Simulation summary

When the Au₃BiSn₂ (010) surface (space group P2₁/m) (6.3 Å thick film) is calculated with WC, the electron work function is 4.3 eV.
We ran hybrid DFT (HSE06) on P at the O position (PO) (site 2 of 3) in Hf₂O₉Pb₃Sn (space group P3m1) (1 out of 18) (remark: doubtful) and found that its calculated widest gap in the density of states around E_F is 1.073 eV, its net spin magnetization integrated over the cell is 0.000 Bohr magnetons and its largest local magnetic moment (spin contribution) is 0.000 Bohr magnetons.
When P at the S position (PS) (site 5 of 6) in Cd₂S₃Zn (space group Cm) (1 out of 18) is calculated with hybrid DFT (HSE06), the calculated widest gap in the density of states around E_F is 1.270 eV, the calculated E_LUMO − E_HOMO is 0.873 eV, the net spin magnetization integrated over the cell is 1 Bohr magnetons and the largest local magnetic moment (spin contribution) is 0.391 Bohr magnetons.
When Zr at the Sc position (ZrSc) (next to 3 La and 9 Sc) in La₂Sc₃ (space group R3̄m) (1 out of 21) is calculated with DFT (PBEsol), the near-Fermi-level density of states (DOS, window half-width ≈ 0.4 eV) is 1.344 states/eV per atom.
When Ge at the In position (GeIn) in In₂PPt₈ (space group Cmmm) (1 out of 6) is calculated with HISS, the near-Fermi-level density of states (DOS, window half-width ≈ 0.4 eV) is 0.283 states/eV per atom.
We ran DFT (PBEsol) on AlNi₂Y₂ (space group Immm) and found that its near-Fermi-level density of states (DOS, window half-width ≈ 0.4 eV) is 0.796 states/eV per atom.
When Ba₂HoO₆Ta (space group Fm3̄m) is calculated with DFT (PBEsol), the cell length a is 8.401 Å.
We ran HISS on the (110) surface of MoCu4 (space group I4/mmm) (7.2 Å film) and found that its calculated bandgap is 0.0 eV.
When the CuPtW (100) surface (space group P4/nmm) (4.1 Å thick film) is calculated with r2SCAN+rVV10, the calculated bandgap is 0.0 eV.
We ran TM on a neutral Nb-on-Mo antisite in NbVMo8Si6 (space group C2) (32-atom cell) and found that its near-Fermi-level density of states (DOS, window half-width ≈ 0.4 eV) is 0.617 states/eV per atom.
When ZrPtPd2 (space group P4/mmm) is calculated with WC (remark: doubtful: the average over energy may be far from the value at the Fermi level itself, and can even change the other way), the near-Fermi-level density of states (DOS, window half-width ≈ 0.4 eV) is 0.489 states/eV per atom.
When Zn at the Ni position (ZnNi) (12-fold site) in As₂Ni₇Te (space group I4/mmm) (dopant: Zn, 2.86%) is calculated with hybrid DFT (HSE06), the near-Fermi-level density of states (DOS, window half-width ≈ 0.4 eV) is 0.441 states/eV per atom.
We ran MACE-MPA-0 (machine-learned potential) on ordered Sr₀.₇₅Ca₀.₂₅PdP (space group Pmm2) and found that its cell volume per atom is 22 Å3/atom.
We ran DFT (LDA) on a neutral Ge vacancy in Ca2Cu3Ge (space group P63/mmc) (36-atom cell, from the pure elements) (remark: doubtful: it includes the strain energy of another functional's geometry) and found that its defect formation enthalpy ΔH_f is 3.1 eV.
We ran DFT (PBEsol) on a neutral Se antisite on the Ge site (SeGe) in Cs₂GeSe₄ (space group P1̄) (supercell size: 28 atoms) and found that its calculated widest gap in the density of states around E_F is 1.111 eV and its calculated E_LUMO − E_HOMO is 1.111 eV.
When TiIrZn2 (space group P21/m) is calculated with DFT (r2SCAN), the shortest interatomic distance is 2.495 Å.
When an atomically thin sheet of ordered InGaS₁.₅Te₁.₅ is calculated with DFT (r2SCAN) (remark: doubtful), the valence band maximum below the vacuum level is 5.2 eV.
We ran DFT (r2SCAN) on the IrRh₈ (001) surface (space group I4/mmm) (5.7 Å thick film) and found that its electron work function is 5.0 eV.
When Ir at the Si position (IrSi) in β-cristobalite O₂Si (space group I4̄2d) (dopant: Ir, 12.5%) is calculated with hybrid DFT (HSE06), the cell length a is 4.992 Å, the c-axis lattice parameter is 7.750 Å, the average distance from the dopant site to its 4 nearest neighbors is 1.887 Å and the volume change per atom is 4.725 %.
We ran DFT (r2SCAN) on the Au₄InSb₂Sn (100) surface (space group I4/mmm) (11.3 Å thick film) and found that its γ_surf is 0.4 J m-2.
We ran hybrid DFT (HSE06) on a neutral Pt antisite on the Ag site (PtAg) (next to 2 Ag and 10 Pt) in Ag₃Pt₁₃ (space group Amm2) (supercell size: 32 atoms) and found that its near-Fermi-level density of states (DOS, window half-width ≈ 0.4 eV) is 0.936 states/eV per atom.
When Hf₂NbS₃Te₃ (space group P3m1) is calculated with r2SCAN+D3(BJ), the near-Fermi-level density of states (DOS, window half-width ≈ 0.4 eV) is 0.402 states/eV per atom.
We ran vdW-DF-cx on BaBiLi (space group P6₃/mmc) and found that its elastic stiffness c13 is 17.73 GPa, its elastic stiffness c33 is 37.17 GPa, its elastic stiffness c44 is 26.04 GPa, its Hill-averaged Poisson ratio is 0.181, its polycrystalline longitudinal elastic wave velocity v_l is 3.178 km s⁻¹ and its S-wave velocity of the polycrystalline material is 1.983 km s⁻¹.
When a neutral Al-site vacancy (VAl) (site 1 of 3) in Al₃PtY₄ (space group Pmm2) (supercell size: 32 atoms) is calculated with DFT (r2SCAN), the avg. 1NN radial relaxation around the defect (+ outward, − inward) is -0.047 Å and the maximum atomic displacement in the host lattice is 0.124 Å.